[PBEsol] (Al, P) co-doped monoclinic Hf0.5Zr0.5O2 (P21/c) with 6.25% Al and 6.25% P on the cation sites, fully relaxed, single Hf14Zr14Al2P2O64 SQS (remark: not checked against measurements; a more distorted form of the stress-free monoclinic phase is lower): orientationally averaged ε∞ = 4.87
[HSE06] an O vacancy near the interface of amorphous ZrO2 on amorphous Al2O3, 0.6 Å into the amorphous ZrO2 from interface 1, at a site bonded to 3 Zr (remark: one site in one model; shallow levels aren't counted; a lower structure may be missing): lowest-formation-energy charge state with the Fermi level at the valence band edge of amorphous ZrO2 = 2 e, q at EF = E_CBM of amorphous ZrO2 = 0.00 e
[r2SCAN+rVV10//rev-vdW-DF2] adsorbed NH3 on Rh(100) (remark: the same calculation in rev-vdW-DF2 missed its lab check): adsorption energy (negative values indicate binding) = -1.29 eV
[PBEsol (partly with r2SCAN force constants) + T-matrix and Boltzmann transport] alpha-Ga2O3, C_O, orientation-averaged, 1E20 defects/cm3, defect charge -1 e, 1 unpaired e⁻, free-carrier scattering not included (remark: the same calculation in r2SCAN missed its lab check on dopants that give free carriers; the defect's scattering is probably a little low; leaves out scattering by the defect's spin or reorientation; the change in the bonds probably reaches beyond the atoms calculated): relative reduction in κph (300 K) = 5.5 %, additional thermal resistivity at 300 K = 3.9 m K/kW
[TASK on r2SCAN geometries] AlSb (F-43m) with Be on 3.12% of the Al sites (5.4×10²⁰ cm⁻³), periodic array of neutral dopants, at the undoped r2SCAN+rVV10 lattice, no spin-orbit coupling (remark: the same calculation in HSE06 missed its lab check): theoretical Eg(charged) − Eg(neutral) for the undoped host with as many holes in jellium = 0.019 eV, optical effective mass m*_opt of the dopant-free host with as many holes and a uniform neutralizing background = 0.410 m_e, unscreened plasma energy of the undoped host at the same hole concentration with a jellium background = 1.34 eV
[r2SCAN+rVV10] Si(110), with one H on each top Si atom, etch step (*Si)(*SiH)2SiF + HF(g) + NH3(g) → (*SiH)2SiF2 + *SiH + NH3(g) (HF breaking the Si-Si back bond, with NH3 as the proton's relay), 1.25 nm² cell (remark: this method missed its lab check on barriers; the saddle may be that of another motion): activation energy from the adsorbed state = 1.13 eV, transition-state energy minus the sum of the isolated reactant energies = 0.14 eV, transition-state energy relative to the adsorbed products = 1.34 eV, overall barrier height (greatest energy of any state above any preceding one, desorption steps included) = 1.13 eV
[PBEsol] tetragonal (P42/nmc) ZrO2:Ca with Ca at a cation-site fraction of 6.25% and compensating V_O at an O-site fraction of 3.12%, on a (111) polar-phase template at -2% epitaxial strain, in its own energetically favored orientation, one Zr30Ca2O62 quasirandom configuration (remark: the same calculation in r2SCAN+rVV10 missed its lab check; the tetragonal cell is distorted, and is tetragonal only on average): energy relative to the antipolar Pbca film = -29.7 meV per formula unit
[LAK on r2SCAN geometries] a-InGaZnO (In:Ga:Zn = 1:3:6), Zn atom (bonded to 4 O; 2.89 Å from the defect) at an O vacancy (charge +2; the missing O was bonded to 1 In, 1 Ga and 2 Zn; nearest metals Ga at 2.2 Å, Zn at 2.2 Å, Zn at 2.3 Å, In at 2.5 Å and Zn at 2.9 Å) (remark: such values missed their lab check; a learned potential made the glass): ⁶⁷Zn C_Q = -22.7 MHz
[r2SCAN ΔSCF] wurtzite GaN in P63mc, Al_Ga-Li_i pair, charge +1, atom: N with 1 Al at 1.92 Å, 1 Li at 1.97 Å and 3 Ga at 2.00 to 2.02 Å, 1.9 Å from the defect (remark: such values missed their lab check): N 1s core-level shift relative to the perfect crystal = 0.52 eV, initial-state N 1s binding-energy shift with respect to the pristine crystal = 0.46 eV, final-state contribution to the N 1s core-level shift relative to the perfect crystal = 0.06 eV
[r2SCAN+rVV10//rev-vdW-DF2] the reaction Hf(N(CH3)2)2(NH3)(Cp)* → Hf(N(CH3)2)2(NH2)(Cp)* + H* on Hf/N-terminated HfN(100) (remark: the same calculation in rev-vdW-DF2 missed its lab check; the barrier may be too low, as DFT didn't follow the whole path): Ea from the adsorbed reactant = 0.97 eV
[HISS] H interstitial near the interface of pseudomorphic Al0.25Ga0.75As with GaAs(001), 2.8 Å into the Al0.25Ga0.75As from interface 1, bonded to 1 As + 1 Ga at charge +1, bonded to 1 Al at charge -1 (remark: one site in one model; its depth differs with its charge; the same calculation in HSE06 missed its lab check): Hubbard U of the defect level, U_eff, with q = 0 as the middle charge state = -1.05 eV
[r2SCAN+rVV10 with HSE06 band edges] alpha-Bi2Te3, Si_Te, Wyckoff position 6c, coordinated by 3 Bi and 2 Te at 3.36 Å on average (remark: a further charge may be stable; this method missed its lab check): lowest stable charge state = -2 e
[r2SCAN molecular dynamics] initially bare Ge(100), with buckled dimers (p(2×2)), then modified (added HCl: 4.7 per nm²), recoil ejection of Cl from the surface, kick along the outward normal to the Cl atom, which has 1 Cl-Ge bond to the surface and is outermost, 1.28 nm² cell at 0 K, one trajectory after a recoil of 4.224 eV: spin moment inside the atomic spheres of the chlorine at 12.9 fs = 0.00 Bohr magnetons, spin moment inside the atomic spheres of the chlorine at 23.84 fs = 0.00 Bohr magnetons, spin moment inside the atomic spheres of the chlorine at 41.44 fs = 0.00 Bohr magnetons, spin moment inside the atomic spheres of the chlorine at 61.24 fs = 0.38 Bohr magnetons, spin moment inside the atomic spheres of the chlorine at 85.44 fs = 0.46 Bohr magnetons
[r2SCAN+rVV10] α-cristobalite SiO2(101) with 4.9 NH2 per nm², band of the Si-N stretch of NH2 bonded to Si (one mode per cell) at the reacting site after the step N-H* + Hf(NEtMe)4 → N-Hf(NEtMe)3* + HNEtMe, 1.6 nm² cell (remark: not checked against measurements; one of several forms of this termination; the product may have lower forms): IR intensity per cell with the field normal to the surface = 4.0 km/mol
[r2SCAN] amorphous InGaZnO4 of low density (5.24 g/cm³), O atom (neighbours In at 2.11 Å (which has 4 O), In at 2.14 Å (4 O), In at 2.20 Å (5 O), In at 2.32 Å (6 O); 3.58 Å from the defect) at an O vacancy with one H 4.1 Å away (charge 0; as H on metal; the missing O was bonded to 2 In and 1 Zn; the metals nearest to the vacant site are In at 1.8 Å, In at 1.9 Å, Zn at 2.2 Å, Zn at 2.5 Å and In at 3.5 Å) (remark: not checked against measurements; a learned potential made the glass; this form is never the stable one in HSE06): Fermi contact coupling A_iso of ¹⁷O = -38.8 MHz, principal ¹⁷O hyperfine coupling constant of smallest magnitude = -30.7 MHz, intermediate-magnitude principal component of the oxygen-17 hyperfine interaction = -30.8 MHz, largest-magnitude principal value of the ¹⁷O hyperfine tensor = -55.0 MHz
[LAK on r2SCAN geometries] amorphous In-Zn oxide (In:Zn = 5:1), O atom (bonded to 4 In; 3.02 Å from the defect) at an O vacancy holding one H (charge +1; as H on metal; the missing O was bonded to 4 In; nearest metals In at 2.1 Å, In at 2.2 Å, In at 2.2 Å, In at 2.4 Å and In at 3.8 Å) (remark: such values missed their lab check; a learned potential made the glass; includes a lasting rearrangement of the glass): ¹⁷O quadrupole coupling C_Q (eQV_zz/h) = 1.96 MHz